Calculated properties

1. amorphous In-Zn oxide (In:Zn = 1:3), Zn atom (bonded to 4 O; 3.66 Å from the defect) (the higher in shift of 2 such) at interstitial H (charge +1; as a hydroxyl; nearest metals Zn at 2.3 Å, Zn at 2.4 Å, Zn at 2.5 Å, Zn at 2.8 Å and In at 3.3 Å): DFT (r2SCAN) (remark: not checked against measurements; a learned potential made the glass; includes a lasting rearrangement of the glass; without the cell's charged background, about 0.2 eV higher per unit of positive charge; with the core hole its sign may differ) initial-state Zn 1s binding-energy shift (relative to its element's mean in the defect-free film) -0.06 eV, initial-state Zn 1s binding-energy shift (relative to the same atom without the defect) -0.12 eV
2. Si-Si oxidation by H<sub>2</sub>SO<sub>5</sub>(aq) at SiF<sub>2</sub>-Si (edge of H-passivated Si10 cage, Si(100) cluster model), 3 extra explicit H2O, preassociated etchant at 1 mol/L, multistep oxidation: ωB97M-V/SMD//B3LYP-D4 (remark: this method missed its lab check) gas-phase electronic part of the Gibbs energy barrier at 25 °C 160.1 kJ/mol, continuum solvation part of the Gibbs energy barrier at 25 °C -140.9 kJ/mol, zero-point part of the Gibbs energy barrier at 25 °C 3.5 kJ/mol, thermal enthalpy part of the Gibbs energy barrier at 25 °C -0.5 kJ/mol, entropic (-TΔS) part of the Gibbs energy barrier at 25 °C 59.9 kJ/mol
3. Al(CH<sub>3</sub>) adsorbate on the IrAl(110) slab with mixed Al–Ir termination and a pre-existing Al adlayer of 9.8 atoms/nm², surface cell area 1.02 nm²: optB88-vdW//rev-vdW-DF2 (remark: the same calculation in rev-vdW-DF2 missed its lab check on clean surfaces; an adsorbed state may be short-lived; the search may have missed a lower arrangement of the layer) formation energy (against Al(s), CH4(g) and H2(g)) -0.38 eV, change in adsorption energy from the clean surface (positive if weaker) 0.98 eV
4. O vacancy with added S near the amorphous Al<sub>2</sub>O<sub>3</sub>/amorphous InGaZnO<sub>4</sub> interface, a-InGaZnO<sub>4</sub> side of interface 1, d = 2.4 Å: HISS (remark: one site in one model; a nearby site is lower; a lower state of another sort isn't counted; a lower structure may be missing; the passivant doesn't stay bonded at the defect; includes a wider rearrangement of the stack; an unsure charge correction; not checked against measurements) passivation reaction energy (negative if exothermic) exchanging atoms with orthorhombic S8 (Fermi level at mid-gap of amorphous InGaZnO4) -3.43 eV, passivation reaction energy (negative if exothermic) from H2S, releasing H2 (Fermi level at mid-gap of amorphous InGaZnO4) -2.94 eV
5. interstitial Ir in amorphous SnO<sub>2</sub>, charge state -1, averaged over cells: HSE06 on r²SCAN geometries (remark: not checked against measurements; a learned potential made the glass; charge or spin leaves the guest in some cells; an electronic state is unsure; a saddle is unconfirmed; a lower path may be missing) barrier to migrate 10 Å from its lowest site 3.90 eV
6. 2H-MoTe<sub>2</sub> (P63/mmc) substitutionally doped with bromine to 4.1×10²⁰ cm⁻³ (1.56% of the tellurium sites), bulk van der Waals crystal, ordered neutral dopants, lattice fixed at undoped-host r2SCAN+rVV10 values, 3m site, without spin-orbit coupling: LAK on r²SCAN+rVV10 geometries (remark: the same calculation in HSE06 missed its lab check; another form is close in energy, and other methods may prefer it) theoretical change in the band gap on doping (between the host-like band edges) -0.019 eV
7. wurtzite GaN, Sc–vacancy defect pair (ScGa–VGa), charge -1, spin 1, about Cs symmetry, nucleus: Ga with 4 N at 1.92 to 1.95 Å, 1.92 Å from the atom with the most spin, mean of 2 alike: DD-PBE0 on HSE06 geometries (remark: the isotropic part lacks core polarization) isotropic ⁶⁹Ga hyperfine coupling a -49.3 MHz, axial ⁶⁹Ga hyperfine coupling b (A∥ = a + 2b) 0.43 MHz
8. nitrogen interstitial close to the SiO<sub>2</sub>/Si<sub>3</sub>N<sub>4</sub> interface, z = 1.2 Å into a-SiO<sub>2</sub> (z = 0 at interface 1), nearest bonded atoms 1 N at q = +3 and 3 Si at q = -3: hybrid DFT (HSE06) (remark: one site in one model; its rebonding leaves an atom further out short of a bond) net spin moment (charge state +2) 1 μB, length of the N atom's shortest bond, to N (charge state +2) 1.177 Å, intrinsic atomic orbital (IAO) charge of the N atom (charge state +2) 0.07 e, largest Hirshfeld spin of one atom, on N (charge state +2) 0.67 μB
9. diamond cubic Si (space group Fd-3m), In on Si's site next to S on Si's site, charge 0, spin 1/2, about C3v symmetry, nucleus: Si with 3 Si at 2.34 to 2.35 Å and 1 S at 2.39 Å, with the most spin, mean of 3 alike: DD-PBE0 on HSE06 geometries (remark: probably depends on the cell's size) net spin on the atom (in its Voronoi cell) 0.110 electrons
10. gaseous Ga(NH2)(NHtBu)2, name: amidobis(tert-butylamido)gallium: ωB97M-V//ωB97X-D3(BJ) (remark: not checked against measurements) adiabatic ionization energy 7.60 eV
11. amorphous oxide with a metal composition of In:Ga:Zn = 2:3:1, Zn atom (with a share of the trapped electrons; neighbours O at 1.96 and 2.02 Å; H at 1.84 Å; nearest metal Ga at 2.46 Å; 1.58 Å from the defect) at an O vacancy holding one H (charge -1; as H on metal; the missing O was bonded to 1 In, 2 Ga and 1 Zn; nearest metals Zn at 1.6 Å, Ga at 2.0 Å, Ga at 2.1 Å, In at 2.5 Å and Ga at 2.9 Å): DFT (r2SCAN) (remark: such values missed their lab check; a learned potential made the glass; it may ionize in a larger cell; metals trap two of the electrons, and in HSE06 such forms are almost never as stable as charge +1) quadrupole coupling C_Q of ⁶⁷Zn 20.6 MHz, field-gradient asymmetry η 0.71
12. cubic Ga<sub>3</sub>AlP<sub>4</sub> (space group P-43m), Fe dopant on an Al site (FeAl), ordered alloy: DFT (r2SCAN) distance from the Fe atom to its nearest neighbour, P (charge 0) 2.34 Å, displacement of the Fe atom from the lattice site (charge 0) 0.00 Å, distance from the Fe atom to its nearest neighbour, P (charge -1) 2.32 Å, displacement of the Fe atom from the lattice site (charge -1) 0.00 Å, distance from the Fe atom to its nearest neighbour, P (charge -2) 2.27 Å, displacement of the Fe atom from the lattice site (charge -2) 0.01 Å
13. zinc-blende GaAs (space group F-43m), B on Ga's site next to a vacancy of As, charge +3, C3v symmetry: DFT (r2SCAN) mean distance from B to 3 As neighbours (for the defect's B, 64-site cell, one k-point) 2.055 Å, net spin moment 0 μB
14. amorphous In-Ga-Zn oxide (In:Ga:Zn = 3:2:1), O atom (of a hydroxyl; neighbours Zn at 2.01 Å (which has 4 O), Ga at 2.03 Å (5 O), Zn at 2.12 Å (4 O); H at 0.992 Å; 0.99 Å from the defect) at interstitial H (charge +1; as a hydroxyl; nearest metals Ga at 2.4 Å, Zn at 2.4 Å, Zn at 2.6 Å, In at 2.6 Å and In at 2.7 Å): LAK with a full core hole on r²SCAN geometries (remark: such values missed their lab check; a learned potential made the glass) shift of the onset of the O K-edge absorption (relative to the same atom without the defect) 1.96 eV, shift of the centroid of the O K-edge absorption (relative to the same atom without the defect) 1.26 eV
15. trigonal PtSe<sub>2</sub> (space group P-3m1), cleavage along the (0001) plane, 1T, cut between planes spaced 2.70 Å apart, Se on both fracture faces: r²SCAN+rVV10 traction (at a rigid opening of 1.05 Å) 1.52 GPa, traction (at a rigid opening of 1.4 Å) 1.35 GPa, traction (at a rigid opening of 1.9 Å) 1.03 GPa, traction (at a rigid opening of 2.6 Å) 0.63 GPa, traction (at a rigid opening of 3.6 Å) 0.31 GPa
16. Ge on Si's site near the interface of amorphous SiO2 on amorphous InGaZnO4, 5.7 Å into the amorphous SiO2 from interface 2, at a site bonded to 4 O: DFT (r2SCAN) (remark: one site in one model; shallow levels aren't counted) stable charge across the gap of amorphous InGaZnO4 0.00 e
17. amorphous In-Ga-Zn oxide (In:Ga:Zn = 1:1:2), O atom (bonded to 4 Zn; 3.64 Å from the defect) at an O vacancy holding one H (charge -1; as H on metal; the missing O was bonded to 1 In, 1 Ga and 2 Zn; nearest metals In at 1.6 Å, Ga at 1.6 Å, Zn at 2.5 Å, Ga at 2.9 Å and Zn at 2.9 Å): DFT (r2SCAN) (remark: such values missed their lab check; a learned potential made the glass; metals trap two of the electrons, and in HSE06 such forms are almost never as stable as charge +1) quadrupole coupling C_Q of ¹⁷O 3.12 MHz, field-gradient asymmetry η 0.72
18. gas-phase abstraction Ir(acac)(cod) + CH3 → Ir(cyclo[CH2CH2CHCHCH2CHCHCH])(acac) + CH4, acac: acetylacetonate, cod: 1,5-cyclooctadiene: ωB97X-D3(BJ) Hirshfeld charge on the Ir in the first product 0.20 e, C-H distance (new bond in the second product) 1.10 Å, C-H Mayer bond order (new bond in the second product) 1.00, Hirshfeld charge on the C in the second product -0.17 e
19. silylated SiO<sub>2</sub> (α-cristobalite, (101) face) with 2.4 –OSi(CH₃)₃ and 2.4 residual OH per nm², surface C atom (bonded to 3 H, and to S of the adsorbate; 1.0 Å below the adsorbate-free surface's top heavy atom) beside reacted SF4 (split into CH3F3S (with CH3 from the slab, with no bond to the surface) and F (on Si)), at a coverage of 0.61/nm²: r²SCAN ΔSCF on r²SCAN+rVV10 geometries (remark: its lab check passed, but had no case like this; one of several forms of this termination; other products may be lower) core-level C 1s binding energy (from the vacuum level of the adsorbate-free surface, calibrated to one measured line) 290.44 eV
20. wet-etch reaction in which OH⁻(aq) breaks the Si-Si bond of silicon native oxide modeled as a SiH(OSiH<sub>3</sub>)<sub>2</sub>-SiH<sub>3</sub> cluster, with 3 extra explicit water molecules and 1 M etchant, via an associative route: ωB97M-V/C-PCM//B3LYP-D4 (remark: this method missed its lab check) Gibbs energy barrier at 25 °C (largest rise from the reactants or any minimum reached first) 34.1 kJ/mol, log10 of the Eyring rate per bond in s⁻¹ (25 °C, 1 mol/L of etchant) 6.8
21. reaction Ru(CH3)Cp(CO)2* → Ru(CH2)Cp(CO)2* + H* on Ru(0001) precovered with 6.3 CH3 per nm², surface cell area 1.59 nm²: optB88-vdW//rev-vdW-DF2 (remark: the same calculation in rev-vdW-DF2 missed its lab check on clean surfaces' barriers; the barrier may be too high, as the path starts above the reactants' lowest state; the layer rearranges into a higher form than its reference, and a lower one may exist; the search may have missed a lower arrangement of the layer; any barrier to entering the layer is left out) energy of the transition state relative to the gas-phase reactant -0.71 eV
22. initially bare amorphous HfO2, then modified (O replaced by 2 F: 10.0 per nm²), recoil ejection of HfF from the surface, kick along the outward normal to the group HfF as a whole with ligands that it shared with its neighbours, which has 3 Hf-O, 2 Hf-F and 1 F-Hf bonds to the surface and whose Hf lies 3.39 Å below the highest atom, 1.19 nm² cell at 0 K, one trajectory after a recoil of 18.36 eV: r²SCAN molecular dynamics (remark: may be off, as the trajectory didn't conserve energy well; a learned potential made the glass) gain in potential energy (at 330.32 fs) 12.07 eV, gain in potential energy (at 363.22 fs) 12.25 eV
23. gaseous Ni(CH2CHCH2)(CH3CH2O): ωB97M-V//ωB97X-D3(BJ) energy of the triplet relative to the singlet 31.2 kJ/mol
24. zincblende ZnSe (space group F-43m), Se antisite on the Zn site (SeZn), spin magnetic moments of 0 and 1 μB in charge states +2 and +1, respectively: hybrid DFT (HSE06) transition level above valence band (+2/+1) 0.22 eV, transition level below conduction band (+2/+1) 2.21 eV